1. α-cristobalite SiO2(101) with 4.9 single silanols per nm², band of the antisymmetric deformation of CH3 bonded to C (2 modes per cell) at the reacting site after the step O-SiMe3* + ZnEt2 → O-ZnEt* + SiMe3Et (earlier: SiMe3(NMe2) binds at O-H and loses NMe2 as HNMe2), 1.6 nm² cell: GGA-PBEsol (remark: not checked against measurements; the product may have lower forms; rough, from few k-points) IR intensity per cell summed over both in-plane directions 5.8 km/mol
2. monoclinic zirconium oxide, hafnium substitutional on zirconium neighboring an yttrium substitutional on zirconium (Hf$_{\mathrm{Zr}}$–Y$_{\mathrm{Zr}}$), charge +1, spin 1, about C1 symmetry, nucleus: Zr with 7 O at 2.09 to 2.18 Å, 2.18 Å from the atom with the most spin: r²SCAN on HSE06 geometries (remark: the isotropic part lacks core polarization; in a test radical the isotropic part was over 25% off the all-electron value) Zr-91 spin-dipolar hyperfine constant A$_{dip}$ (A∥ = A$_{iso}$ + 2A_dip) 0.19 MHz
3. Fe interstitial within a freestanding 1T-PtSe$_{2}$ monolayer: rev-vdW-DF2 (remark: not checked against measurements) E$_{f}$(q = 0), μ_Fe = μ(bcc Fe) 2.02 eV
4. amorphous Ga-Zn mixed oxide with a molar Ga-to-Zn ratio of 1:5, O atom (neighbours Ga at 1.83 Å (which has 4 O), Zn at 1.94 Å (4 O), Zn at 1.98 Å (5 O)), defect-free, quenched sample 5, 1 eV broadening, energy scale calibrated to ZnO's measured peak: r²SCAN with half a core hole (remark: not checked against measurements; a learned potential made the glass) O K-edge XANES peak height (absolute cross section, peak 1 of 4) 1.25 Mb, O K-edge XANES peak height (absolute cross section, 2nd of 4 peaks) 0.53 Mb, peak absorption cross section σ$_{peak}$ at the oxygen K edge (3rd peak out of 4) 0.55 Mb, O K-edge absorption cross section at the 4th of 4 peaks 0.44 Mb
5. bond-breaking step CH$_{3}$CH$_{2}$I* → CH$_{3}$CHI* + H* on chlorine-precovered rhodium (111), 6.0 Cl nm⁻², 1.01 nm² cell: harmonic transition-state theory on optB88-vdW//rev-vdW-DF2 (remark: the same calculation in rev-vdW-DF2 missed its lab check on clean surfaces' barriers) 200 °C forward rate constant, log10(k/s⁻¹) 2.2, 300 °C forward rate constant, log10(k/s⁻¹) 4.0, 400 °C forward rate constant, log10(k/s⁻¹) 5.2, log10 of the reverse rate constant in s⁻¹ at 300 °C, per site at unit coverages 7.5
6. MgCp2 adsorbed on bare In0.5Ga0.5As(110), coverage 0.69 per nm², intact: HSE06-D3//r²SCAN+rVV10 (remark: the same calculation in r2SCAN+rVV10 missed its lab check; partly dissociated, with a bond stretched by over 18%; the alloy is an ordered stand-in) electronic adsorption energy ΔE$_{ads}$, exothermic negative -1.34 eV
7. alpha-Al2O3 (space group R-3c), Ga on Al's site next to N on O's site, charge +2, spin 1/2, about C1 symmetry, nucleus: O with 1 N at 1.44 Å and 3 Al at 1.87 to 2.15 Å, 1.44 Å from the atom with the most spin: HSE06 site-projected net spin of p character (PAW sphere) 0.044 electrons
8. GeSe with an amorphous structure, reaction Ge-Ge + CH3OH → Ge-OCH3 + H-Ge of one molecule with one Ge-Ge bond, at one 2.55 Å bond picked for a low transition state, with the attacked Ge bonded to 1 Se and 3 Ge, and the leaving Ge to 3 Se and 1 Ge at angles of 110°, 110° and 127° to the bond: r²SCAN+rVV10 (remark: barely checked against measurements; a learned potential made the glass; other bonds change too; probably about 0.2 eV too low, to judge by coupled cluster on molecules; the highest of 2 saddles; a higher saddle may lie on the way) transition-state energy relative to the gas-phase molecule and pristine glass 1.21 eV, energy barrier relative to the most stable pre-reaction complex at the bond 0.64 eV